Simulation summary

Sb₂(SO₄)₃ in R3̄, rhombohedral | r²SCAN | conduction-band effective mass 2.80 m_0
C11H9FN2O2 in P-1 | r2SCAN+rVV10 | conduction-band effective mass 13.00 m_0
SrAu₂GeS₄ in I222, orthorhombic | r2SCAN+rVV10 | conduction-band effective mass 0.32 m_0
C₁₂H₁₁Cl₂HgNO₃ in P1̄, triclinic | r2SCAN+rVV10 | conduction-band effective mass 6.20 m_0
MgMnGe₂O₆ in P2₁/c, monoclinic | r2SCAN+U | conduction-band effective mass 0.39 m_0
Tl₂CdNiF₆ in Fm3̄m, cubic | r2SCAN+U | conduction-band effective mass 0.64 m_0
Na₃Sr₂UO₆ in C2/m, monoclinic | r2SCAN+U | conduction-band effective mass 4.00 m_0
NaLiZn₂Br₆ in C2/c, monoclinic | r2SCAN+rVV10 | conduction-band effective mass 0.39 m_0
Zr₄O₅N₂ in I4cm, tetragonal | r²SCAN | conduction-band effective mass 0.86 m_0
FeVF₆ in R3̄, rhombohedral | r2SCAN+U | conduction-band effective mass 3.40 m_0
Rb₃Mg₂Br₇ in Cmmm, orthorhombic | r2SCAN+rVV10 | conduction-band effective mass 0.41 m_0
Sr₂PbSe₃ in Immm, orthorhombic | r2SCAN+rVV10 | conduction-band effective mass 0.23 m_0
La₃Ga₂AlO₉ in P3̄m1, trigonal | r²SCAN | conduction-band effective mass 0.63 m_0
BaCaCrF₇ in P2₁/c, monoclinic | r2SCAN+U | conduction-band effective mass 11.00 m_0
Hg₂Sn₃S₈ in C2/m, monoclinic | r2SCAN+rVV10 | conduction-band effective mass 0.15 m_0
AgZnF₆ in P3̄1c, trigonal | r²SCAN | conduction-band effective mass 4.60 m_0
Ra4ScWReO12 in R3m | r²SCAN | conduction-band effective mass 2.20 m_0
MgMnSnCl₆ in P3̄1c, trigonal | r2SCAN+U+rVV10 | conduction-band effective mass 1.20 m_0
Cs₄BeH₆ in Cm, monoclinic | r2SCAN+rVV10 | conduction-band effective mass 1.40 m_0
AgTa₃O₈ in Ibam, orthorhombic | r²SCAN | conduction-band effective mass 1.10 m_0
Li₅UO₅ in C2/m, monoclinic | r2SCAN+U | conduction-band effective mass 4.80 m_0
La₂FePtO₆ in P1̄, triclinic | r2SCAN+U | conduction-band effective mass 1.70 m_0
Er₂Zn(SO₄)₂(TeO₃)₂ in P1̄, triclinic | r²SCAN | conduction-band effective mass 2.70 m_0
BiInTa₂O₈ in P1̄, triclinic | r²SCAN | conduction-band effective mass 2.20 m_0
C4H3BF2LiNO4 in Pnma | r2SCAN+rVV10 | conduction-band effective mass 19.00 m_0
Ga₂Te₂Se in Cc, monoclinic | r2SCAN+rVV10 | conduction-band effective mass 0.29 m_0
C₈H₆ClF₃N₂O₄ in P1̄, triclinic | r2SCAN+rVV10 | conduction-band effective mass 10.00 m_0
NiSc₂B₄O₁₀ in P2₁/c, monoclinic | r2SCAN+U | conduction-band effective mass 9.70 m_0
Na₂MnCr₂Se₆ in C2/m, monoclinic | r²SCAN | conduction-band effective mass 1.10 m_0
Na₅Cr₃F₁₄ in P2₁/c, monoclinic | r2SCAN+U | conduction-band effective mass 2.80 m_0
SmTbS₃ in Pnma, orthorhombic | r²SCAN | conduction-band effective mass 0.39 m_0
KFeCr₂O₈ in P3̄, trigonal | r2SCAN+U | conduction-band effective mass 3.10 m_0